DFT results

Task: estimate the GGA-PBE result for SnGe2N4 in I-42d.
Answer: mixing enthalpy with respect to I-43d Sn3N4 and I-43d Ge3N4 11.93 meV per atom